Calculated properties

At the HSE level, Ta3O8 [No. 51] (under uniaxial strain of +0.75% in the [010] direction) shows an electronic density of states near the Fermi level (within about 0.4 eV) of 0.322 states/eV per atom, a ΔE vs. the undeformed cell of 1.487 meV atom⁻¹ and an applied uniaxial stress (σ > 0 for tension) of 4.592 GPa.
At the LDA level, KTlBr2 [No. 166] (with the lattice vectors of KTlI2) shows a Voigt–Reuss–Hill shear modulus of 6.62 GPa, a modulus of elasticity (Hill average) of 16.07 GPa, a c11 of 17.44 GPa, a c12 of 4.40 GPa and a c13 of 5.81 GPa.